Computed values

## interstitial H in the SiO₂/Si(111) interface region, 3.4 Å into the amorphous SiO2 from interface 1, bonded to 1 O at charge +1, bonded to 1 Si at charge -1
HISS results
remark: one site in one model; one charge is only metastable; its rebonding leaves an atom further out short of a bond; the H stays a proton, with its electrons on the stack's own atoms; the same calculation in HSE06 missed its lab check
(+1/0) charge transition level above the Si VBM: 1.81 eV